First-principles data

Within r2SCAN, intermetallic NdCu4Al8 (I4/mmm) is found to have an average Bader volume per Nd atom of 19.5 Å3, an average Bader volume per Cu atom of 18.2 Å3 and an average Bader volume per Al atom of 13.3 Å3. Within r2SCAN, O9 Si3 Sr1 Ti1 (P-6c2) is found to have an average Bader volume per Sr atom of 19.1 Å3, an average Bader volume per Ti atom of 6.7 Å3, an average Bader volume per Si atom of 2.8 Å3 and an average Bader volume per O atom of 15.9 Å3. Rb2InRhO4 (P-3m1) was studied in r2SCAN, where its average Bader volume per Rb atom equals 20.2 Å3, its average Bader volume per In atom equals 12.1 Å3, its average Bader volume per Rh atom equals 13.4 Å3 and its average Bader volume per O atom equals 12.4 Å3. intermetallic Co2FeGa (P4/mmm) was studied in r2SCAN, where its average Bader volume per Co atom equals 11.9 Å3, its average Bader volume per Fe atom equals 10.7 Å3 and its average Bader volume per Ga atom equals 12.0 Å3. LaInO3 (lanthanum indium oxide) (R-3c) was studied in r2SCAN, where its average Bader volume per La atom equals 18.9 Å3, its average Bader volume per In atom equals 11.0 Å3 and its average Bader volume per O atom equals 13.5 Å3. Within r²SCAN+rVV10, H1 I3 Rb1 (C2/m) is found to have an average Bader volume per Rb atom of 30.0 Å3, an average Bader volume per H atom of 6.4 Å3 and an average Bader volume per I atom of 52.9 Å3. Rh3InAl2 (P4/mmm) was studied in r2SCAN, where its average Bader volume per Rh atom equals 20.2 Å3, its average Bader volume per In atom equals 15.2 Å3 and its average Bader volume per Al atom equals 5.1 Å3. intermetallic Pt12CuSn3 (P4/mmm) was studied in r2SCAN, where its average Bader volume per Pt atom equals 16.9 Å3, its average Bader volume per Cu atom equals 10.2 Å3 and its average Bader volume per Sn atom equals 13.4 Å3. Within r²SCAN+rVV10, As1 I3 (P-31m) is found to have an average Bader volume per As atom of 18.2 Å3 and an average Bader volume per I atom of 43.6 Å3. intermetallic BaSr4Ca8 (C2/m) was studied in r2SCAN, where its average Bader volume per Ba atom equals 45.0 Å3, its average Bader volume per Sr atom equals 35.1 Å3 and its average Bader volume per Ca atom equals 56.0 Å3. α-Bi2O2(SeO3) was studied in r²SCAN+rVV10, where its average Bader volume per Bi atom equals 18.4 Å3, its average Bader volume per Se atom equals 17.6 Å3 and its average Bader volume per O atom equals 14.3 Å3. Mg1 Na1 O6 W1 Y1 (P2_1) was studied in r2SCAN, where its average Bader volume per Na atom equals 8.0 Å3, its average Bader volume per Y atom equals 11.9 Å3, its average Bader volume per Mg atom equals 4.6 Å3, its average Bader volume per W atom equals 8.6 Å3 and its average Bader volume per O atom equals 13.5 Å3. F5 K3 Np1 O2 (I4_1/amd) was studied in r²SCAN+U, where its average Bader volume per K atom equals 19.9 Å3, its average Bader volume per Np atom equals 13.6 Å3, its average Bader volume per O atom equals 18.9 Å3 and its average Bader volume per F atom equals 15.6 Å3. monoclinic KPb2Br5 was studied in r²SCAN+rVV10, where its average Bader volume per K atom equals 21.8 Å3, its average Bader volume per Pb atom equals 24.4 Å3 and its average Bader volume per Br atom equals 35.7 Å3. Y(SeO3)Br (Pnma) was studied in r2SCAN, where its average Bader volume per Y atom equals 13.0 Å3, its average Bader volume per Se atom equals 16.2 Å3, its average Bader volume per Br atom equals 39.0 Å3 and its average Bader volume per O atom equals 16.1 Å3. Within r²SCAN+rVV10, C6H4CdN2O4S3 (P2_12_12_1) is found to have an average Bader volume per Cd atom of 15.2 Å3, an average Bader volume per C atom of 7.6 Å3, an average Bader volume per O atom of 15.3 Å3, an average Bader volume per N atom of 12.7 Å3, an average Bader volume per H atom of 5.3 Å3 and an average Bader volume per S atom of 24.3 Å3. Within r2SCAN, Ba2CaMg3F12 (R-3m) is found to have an average Bader volume per Ba atom of 25.3 Å3, an average Bader volume per Ca atom of 12.3 Å3, an average Bader volume per Mg atom of 4.3 Å3 and an average Bader volume per F atom of 14.4 Å3. Within r2SCAN, Sr2InTiS5 (Cmc21) is found to have an average Bader volume per Sr atom of 18.7 Å3, an average Bader volume per In atom of 17.1 Å3, an average Bader volume per Ti atom of 10.8 Å3 and an average Bader volume per S atom of 28.8 Å3. Ba3 O9 Te2 (P6_3/mmc) was studied in r2SCAN, where its average Bader volume per Ba atom equals 23.3 Å3, its average Bader volume per Te atom equals 8.9 Å3 and its average Bader volume per O atom equals 14.1 Å3. Within r2SCAN, Sr3Cu2Cd2As4 (strontium copper cadmium arsenide) (P-3m1) is found to have an average Bader volume per Sr atom of 19.1 Å3, an average Bader volume per Cu atom of 18.6 Å3, an average Bader volume per Cd atom of 21.3 Å3 and an average Bader volume per As atom of 31.3 Å3. LaCuSi (lanthanum copper silicide) (I4_1md) was studied in r2SCAN, where its average Bader volume per La atom equals 22.4 Å3, its average Bader volume per Cu atom equals 18.2 Å3 and its average Bader volume per Si atom equals 23.5 Å3. C13H11NO3S (P-1) was studied in r²SCAN+rVV10, where its average Bader volume per C atom equals 10.5 Å3, its average Bader volume per H atom equals 6.0 Å3, its average Bader volume per O atom equals 17.8 Å3, its average Bader volume per N atom equals 14.0 Å3 and its average Bader volume per S atom equals 5.6 Å3. As1 Ce1 O1 V1 (P4/nmm) was studied in r2SCAN, where its average Bader volume per Ce atom equals 17.7 Å3, its average Bader volume per V atom equals 12.9 Å3, its average Bader volume per As atom equals 26.0 Å3 and its average Bader volume per O atom equals 11.9 Å3. In2Se3 (indium selenide) (R-3c) was studied in r²SCAN+rVV10, where its average Bader volume per In atom equals 17.4 Å3 and its average Bader volume per Se atom equals 30.9 Å3.